GGA-PBEsol gives a neutral S vacancy (site 2 of 5) in Cu6SeS5 (P3m1) (36-atom cell) an average outward relaxation of the first-neighbor shell around the defect of -0.561 Å and a maximum host-atom displacement of 1.766 Å.
GGA-PBEsol gives a neutral Ga vacancy in InGaP2 (P3m1) (36-atom cell) an average outward relaxation of the first-neighbor shell around the defect of -0.174 Å and a maximum host-atom displacement of 0.521 Å.
r²SCAN predicts that a neutral germanium antisite on the iodine site (Ge_I) (site 2 of 2) in TlGeI3 (Cmcm) (30-site supercell) has an average outward relaxation of the first-neighbor shell around the defect of -0.195 Å and a maximum host-atom displacement of 0.845 Å.
GGA-PBE predicts that a neutral missing aluminum atom (v_Al) in H-phase AlTi2C (32-site supercell) has an average outward relaxation of the first-neighbor shell around the defect of 0.006 Å and a maximum host-atom displacement of 0.029 Å.
r²SCAN gives a neutral As vacancy in K2GeAs2 (Ibam) (30-atom cell) an average outward relaxation of the first-neighbor shell around the defect of -0.103 Å and a maximum host-atom displacement of 0.312 Å.
PBE+D3(BJ) gives a neutral missing gallium atom (v_Ga) (next to 1 Ga and 3 Te) in ordered GaTe0.5Se0.5 (P-6m2) (32-site supercell) an average outward relaxation of the first-neighbor shell around the defect of -0.502 Å and a maximum host-atom displacement of 0.859 Å.
GGA-PBEsol predicts that a neutral missing silicon atom (v_Si) in C54-titanium disilicide (36-site supercell) has an average outward relaxation of the first-neighbor shell around the defect of -0.024 Å and a maximum host-atom displacement of 0.103 Å.
GGA-PBE predicts that a neutral missing niobium atom (v_Nb) (site 1 of 2) in Nb2ZrHf3N6 (P3m1) (36-site supercell) has an average outward relaxation of the first-neighbor shell around the defect of 0.019 Å and a maximum host-atom displacement of 0.090 Å.